DFT results

DD-PBE0 on HSE06 geometries run on Si, manganese at a substitutional site, charge 0, spin 3/2, about C3v symmetry, nucleus: Si with 3 Si at 2.33 to 2.34 Å and 1 Mn at 2.42 Å, 2.42 Å from the atom with the most spin (remark: may be spin-contaminated; the isotropic part lacks core polarization) finished: isotropic ²⁹Si hyperfine coupling a = 14.9 MHz, axial ²⁹Si hyperfine coupling b (A∥ = a + 2b) = -1.79 MHz